Computed values

According to GGA-PBEsol, the band of the rock of CH3 bonded to Si (mixed with the antisymmetric Si-C stretch of CH3 bonded to Si; the 2nd highest in wavenumber of 3 such; 2 modes per cell) at the reacting site before the step O-SiMe3* + AlMe2(OiPr) → O-AlMe(OiPr)* + SiMe4 (earlier: SiMe3(NMe2) binds at O-H and loses NMe2 as HNMe2) on α-cristobalite SiO₂(101) with a single-silanol density of 4.9 nm⁻² (computational cell 1.6 nm² in area) (remark: not checked against measurements) has a per-cell infrared absorption intensity for light polarized normal to the surface of 0.1 km/mol.
According to GGA-PBEsol, the band of the rock of GeH3 bonded to Ge (2 modes per cell) at the reacting site after the step GeH4(g) → GeH3* + H* (at the two atoms of one dimer (bare Ge and bare Ge)) on adsorbate-free Ge(001)-(2x1) (computational cell 2.6 nm² in area) (remark: not checked against measurements; the product may have lower forms) has a per-cell infrared absorption intensity for light polarized normal to the surface of 0.5 km/mol.
According to rev-vdW-DF2, the band of the wag of NH2 bonded to Hf and Si (mixed with the twist of NH2 bonded to Hf and Si; the 2nd highest in wavenumber of 4 such; one mode per cell) at the reacting site after the step N-H* + HfBr4 → N-HfBr3* + HBr on β-Si₃N₄(0001) with 6.0 NH₂/nm² and 6.0 NH/nm² (computational cell 1.5 nm² in area) (remark: not checked against measurements; the product may have lower forms) has a per-cell infrared absorption intensity for light polarized normal to the surface of 1.1 km/mol.
At the r²SCAN+rVV10 level, the band of the antisymmetric Mo-O stretch of O bonded to Mo (one mode per cell) at the reacting site after the step O-H* + O-MoO2Cl* → (O)2MoO2* + HCl (earlier: MoO2Cl2 binds at O-H and loses Cl as HCl) on Si(100)-(2×1), with one OH and one H on each dimer, and every OH on the same side of the row (1.2 nm² cell) (remark: not checked against measurements; the product may have lower forms) shows a per-cell infrared absorption intensity for light polarized normal to the surface of 78 km/mol.
According to rev-vdW-DF2, the band of the antisymmetric deformation of CH3 bonded to N (mixed with the umbrella of CH3 bonded to N; the highest in wavenumber of 3 such; one mode per cell) at the reacting site after the step SiMe3(NMe2) → SiMe3* + NMe2* on (2×2)-O/Ru(0001), 0.25 ML in hcp hollow sites (computational cell 1.0 nm² in area) (remark: not checked against measurements; the product may have lower forms) has a per-cell infrared absorption intensity for light polarized normal to the surface of 0.0 km/mol.
At the GGA-PBEsol level, the band of the O-H stretch of weakly hydrogen-bonded OH bonded to Ga and In (one mode per cell) at the reacting site after the step O-H* + Si2Cl6 → O-Si(SiCl3)Cl2* + HCl (SiCl3 = trichlorosilyl) on amorphous InGaZnO₄ slab bearing 6.9 OH per square nanometer of surface (computational cell 1.2 nm² in area) (remark: not checked against measurements; one small patch, and a learned potential made the glass; the product may have lower forms; rough, from few k-points) shows an integrated IR absorption intensity per cell, summed over both in-plane polarisations of 470 km/mol.
At the r²SCAN+rVV10 level, the band of the O-H stretch of hydrogen-bonded OH bonded to two Al and Ru (one mode per cell) at the reacting site after the step Ru(chd)(CO)3 → Ru(chd)(CO)2* + CO (chd = 1,3-cyclohexadiene) on hydroxylated α-Al2O3(0001), with 15.3 bridging OH per nm² (1.4 nm² cell) (remark: not checked against measurements; the product may have lower forms) shows a per-cell infrared absorption intensity for light polarized normal to the surface of 15 km/mol.
According to rev-vdW-DF2, the band of the antisymmetric C-H stretch of CH3 bonded to Si (2 modes per cell) at the reacting site before the step F* + SiMe3* → SiMe3F (earlier: SiMe3F dissociates at its bond to F) on Mo(110) (clean) (computational cell 1.1 nm² in area) (remark: not checked against measurements) has a per-cell infrared absorption intensity for light polarized normal to the surface of 3.3 km/mol.
According to rev-vdW-DF2, the band of the C-C stretch of CH bonded to two C and Ru (mixed with the bend of CH bonded to two C and Ru; 3 modes per cell) at the reacting site after the step O-H* + Ru(EtCp)(dmpd) → O-Ru(EtCp)* + Hdmpd (dmpd = 2,4-dimethylpentadienyl) on hydroxylated monoclinic HfO₂(1̄11) slab carrying 2.3 bridging and 2.3 terminal OH groups per square nanometer (computational cell 1.3 nm² in area) (remark: not checked against measurements; the product may have lower forms) has a per-cell infrared absorption intensity for light polarized normal to the surface of 1.1 km/mol.